Calculated properties

With r²SCAN, we obtain for Hf3ZnN (hafnium zinc nitride) [C2/m, #12] an electronic density of states at the Fermi level N(EF) of 0.30 per eV per atom. With r²SCAN, we obtain for intermetallic Pd3Cu2Ga [Cmmm, #65] an electronic density of states at the Fermi level N(EF) of 0.27 per eV per atom. Calculations on intermetallic La2Co2Ag [Cmmm, #65] with r²SCAN yield an electronic density of states at the Fermi level N(EF) of 0.54 per eV per atom. With r²SCAN, we obtain for Y2Fe2RhIr2B4 [Fmmm, #69] an electronic density of states at the Fermi level N(EF) of 0.38 per eV per atom. With r²SCAN, we obtain for Nb15MoO41 [C2] an electronic density of states at the Fermi level N(EF) of 0.095 per eV per atom. With r²SCAN, we obtain for Sr3Mg2Zn4 [C2/m] an electronic density of states at the Fermi level N(EF) of 0.66 per eV per atom. Calculations on intermetallic BaSrAuIn [Amm2, #38] with r²SCAN yield an electronic density of states at the Fermi level N(EF) of 0.75 per eV per atom. With r²SCAN, we obtain for intermetallic HoAu2 [I4/mmm, #139] an electronic density of states at the Fermi level N(EF) of 0.33 per eV per atom. With r²SCAN, we obtain for intermetallic Pr5Mg41 [I4/m, #87] an electronic density of states at the Fermi level N(EF) of 0.31 per eV per atom. Calculations on intermetallic Sr2Pd4Bi3 [Cmce, #64] with r²SCAN yield an electronic density of states at the Fermi level N(EF) of 0.33 per eV per atom. Calculations on intermetallic Zr3Pd2ZnAl3 [P-62m, #189] with r²SCAN yield an electronic density of states at the Fermi level N(EF) of 0.58 per eV per atom. Calculations on intermetallic CaAl6 [P4/nbm, #125] with r²SCAN yield an electronic density of states at the Fermi level N(EF) of 0.29 per eV per atom. Calculations on YZrGa [I4/mmm] with r²SCAN yield an electronic density of states at the Fermi level N(EF) of 0.81 per eV per atom. Calculations on intermetallic CaMgInSn [Pmmm, #47] with r²SCAN yield an electronic density of states at the Fermi level N(EF) of 0.33 per eV per atom. With r²SCAN, we obtain for intermetallic CaZn3In [Cmme, #67] an electronic density of states at the Fermi level N(EF) of 0.37 per eV per atom. With r²SCAN+rVV10, we obtain for Na2CeThTe4 (sodium cerium thorium telluride) [P2/m, #10] an electronic density of states at the Fermi level N(EF) of 0.69 per eV per atom. With r²SCAN, we obtain for Fe9ZnGe2 (iron zinc germanide) [I4/mmm, #139] an electronic density of states at the Fermi level N(EF) of 0.50 per eV per atom. With r²SCAN, we obtain for YPt4Ge12 (yttrium platinum germanide) [Im-3, #204] an electronic density of states at the Fermi level N(EF) of 0.52 per eV per atom. Calculations on Hf3InB (hafnium indium boride) [Pm-3m, #221] with r²SCAN yield an electronic density of states at the Fermi level N(EF) of 0.46 per eV per atom. Calculations on DyAuGe (dysprosium gold germanide) [P6_3mc, #186] with r²SCAN yield an electronic density of states at the Fermi level N(EF) of 0.12 per eV per atom. With r²SCAN, we obtain for Sc8In [I4/mmm] an electronic density of states at the Fermi level N(EF) of 1.04 per eV per atom. Calculations on CaRhCuGe2 (calcium rhodium copper germanide) [I-4m2, #119] with r²SCAN yield an electronic density of states at the Fermi level N(EF) of 0.53 per eV per atom. With r²SCAN, we obtain for Sc4IrZn2Ga [R-3m] an electronic density of states at the Fermi level N(EF) of 0.50 per eV per atom. With r²SCAN, we obtain for Hf3Al3C5 (hafnium aluminum carbide) [P6_3/mmc, #194] an electronic density of states at the Fermi level N(EF) of 0.075 per eV per atom.